Computed values

At the DFT-r2SCAN level, Na3PO4 (space group R3c) shows an enthalpy of formation of -2.34 eV/atom. Measurements on Na3PO4 (P-421c) find a formation enthalpy of -460 kcal/mol, or -2.49 eV/atom (298 K).
According to DFT-r2SCAN, GeSiO4 (space group Cmcm) has an enthalpy of formation of -2.25 eV/atom.